The (100) surface of Ta2AlO6 (P42/mnm) (4.6 Å film) was studied in r²SCAN, where its mean nearest-neighbor separation equals 1.849 angstrom, its z_max − z_min of the slab's atomic positions equals 4.611 angstrom and its minimum interatomic distance equals 1.801 angstrom.